Simulation summary

Within DFT-r2SCAN, CaIn2GeO6 (#148) is found to have a heat of formation of -2.1 eV/atom. Within SG4, Zr3TaGe2 (P-3m1) is found to have a heat of formation of -0.6 eV/atom. Within DFT-PBEsol, Y3PdMg2 (#123) is found to have a heat of formation of -0.4 eV/atom. PbGe2Se2Te (#156) was studied in DFT-PBEsol, where its heat of formation equals -0.3 eV/atom.